Computed values

When the (11-20) surface of LiBa2AgP2 [P-6m2] (6.7 Å film) is calculated with HSE06, the computed minimum direct band gap is 1.112 eV.

When a neutral carbon vacancy (site 2 of 5) in C5Mo2Si2Ti [P3m1, No. 156] (40-atom cell, from the pure elements) is calculated with GGA-PBEsol, the energy of formation is 0.54 eV.

We ran r2SCAN+D3(BJ) on CuAs2Se [P3m1] and found that its N(E) within ~0.4 eV of EF is 0.432 states/eV per atom.

We ran GGA-PBEsol on Ba8Pd4STe3 [C2/m, No. 12] and found that its V/N is 36.6 Å³/atom.

When Cu10Sn3 [P63/m] is calculated with GGA-PBEsol, the ΔEf is -0.02 eV atom⁻¹.

We ran LDA on CoGe4Mo [Pmc21, No. 26] and found that its N(E) within ~0.4 eV of EF is 0.436 states/eV per atom.

When ClFeO2Sr [C2/m, No. 12] is calculated with r2SCAN+rVV10 (remark: not the ground state), the largest local spin magnetic moment μ_spin is 3.924 Bohr magnetons.

When ruthenium substituting for iridium in Ca2IrNiO6 [C2/m, No. 12] (1 in 4) is calculated with r²SCAN, the ΔE_sub is -0.84 eV.

We ran r²SCAN on the Ir5MoTi4(110) surface [P4/mmm, No. 123] (4.0 Å film) and found that its surface formation energy is 2.40 J m⁻².

When Ni2RhV [P4/mmm, No. 123] is calculated with HSE06, the N(E) within ~0.4 eV of EF is 0.546 states/eV per atom.

When the AgTi2(101) surface [I4/mmm, No. 139] (5.6 Å film) is calculated with HISS, the vacuum work function is 3.38 eV.

We ran HSE06 on a neutral titanium vacancy (site 3 of 3) in Cu3Ti5 [P4/mmm, No. 123] (32-atom cell, Cu-rich) (remark: doubtful: it includes the strain energy of another functional's geometry) and found that its energy of formation is 3.57 eV.

We ran r²SCAN on niobium substituting for vanadium in SeV [Cmcm, No. 63] (1 in 16) (remark: doubtful: the run may have ended in a false, metastable or unconverged electronic or spin state) and found that its mean distance between the dopant and its 6 nearest neighbours is 2.682 Å and its change in cell volume per atom is 0.244 %.

We ran GGA-PBEsol on ordered Si0.5Ge0.5C [P-4m2, No. 115] and found that its computed energy gap is 1.35 eV.

We ran HSE06 on As2CoLaRh [P4/nmm, No. 129] and found that its ΔEf is -0.98 eV atom⁻¹.

We ran r²SCAN on the Al3NbPd2(101) surface [P4/mmm, No. 123] (5.6 Å film) and found that its surface formation energy is 1.84 J m⁻².

We ran GGA-PBEsol on the Co5NiPt6(001) surface [Immm, No. 71] (16.9 Å film) and found that its average nearest-neighbor distance is 2.578 Å, its extent of the slab's atomic coordinates along the surface normal is 15.06 Å and its min. internuclear distance is 2.520 Å.

When phosphorus substituting for germanium (site 14 of 14) in ordered Sn0.125Ge0.875 [Pm, No. 6] (3.57% P) is calculated with r2SCAN+rVV10, the N(E) within ~0.4 eV of EF is 0.135 states/eV per atom.

When C4HfNb5 [P-1, No. 2] is calculated with r²SCAN, the cell parameter a is 3.157 Å, the b is 6.336 Å and the c is 7.074 Å.

When BrHIY [P63mc, No. 186] is calculated with rVV10, the ΔEf is -1.62 eV atom⁻¹.

When a neutral copper vacancy (next to 7 Cu, 1 Ni and 4 Pt) in Cu4NiPt3 [Amm2, No. 38] (32-atom cell) is calculated with r2SCAN+rVV10, the N(E) within ~0.4 eV of EF is 0.804 states/eV per atom, the DOS spin polarization near EF is -32.19 %, the total magnetization of the cell is 3.798 Bohr magnetons and the largest local spin magnetic moment μ_spin is 0.775 Bohr magnetons.

When Co4Ge3Nb4Si [P-43m, No. 215] is calculated with HSE06, the K0 is 210 GPa.

When a neutral sodium vacancy in AsNaS2 [Cc, No. 9] (32-atom cell, from the pure elements) is calculated with SevenNet-0+D3(BJ) (machine-learned potential), the energy of formation is 2.93 eV.

We ran GGA-PBEsol on the AsLaPt(11-20) surface [P-6m2, No. 187] (6.5 Å film) and found that its vacuum work function is 3.68 eV.

When the Ag2AlGaY(100) surface [P4/nmm, No. 129] (4.1 Å film) is calculated with PET-OMAD-S (machine-learned potential), the surface formation energy is 1.23 J m⁻².

When AlAs5In6P2 [R3m, No. 160] is calculated with MACE-MPA-0 (machine-learned potential), the GH is 23.40 GPa, the E_VRH is 61.96 GPa, the elastic stiffness c11 is 97.49 GPa, the elastic stiffness c12 is 43.21 GPa, the elastic stiffness c13 is 35.57 GPa and the elastic stiffness c33 is 105.0 GPa.

When Ag2InSr5 [Fmmm, No. 69] is calculated with r²SCAN, the cell parameter a is 12.17 Å, the b is 12.17 Å and the c is 15.89 Å.

We ran r²SCAN on BiFe2O6Sn [R3, No. 146] (remark: not the ground state) and found that its N(E) within ~0.4 eV of EF is 0.381 states/eV per atom, its DOS spin polarization near EF is -100 % and its largest local spin magnetic moment μ_spin is 3.855 Bohr magnetons.

When a neutral aluminum-on-gallium antisite (site 1 of 2) in AlGa2P3 [Cc, No. 9] (48-atom cell) is calculated with DD-r2SCANH, the computed widest gap in the density of states around EF is 2.544 eV and the computed gap between the highest occupied and lowest unoccupied levels is 2.544 eV.

We ran HSE12s on the (0001) surface of TaIr3 [R-3m] (11.1 Å film) and found that its N(E) within ~0.2 eV of EF is 0.529 states/eV per atom.

When the Cr6W7(10-11) surface [R-3m, No. 166] (8.2 Å film) is calculated with GGA-PBEsol, the surface formation energy is 3.63 J m⁻².

We ran HSE06 on the (110) surface of Sr4Mg3Ag [P4/mmm] (5.7 Å film) and found that its vacuum work function is 2.62 eV.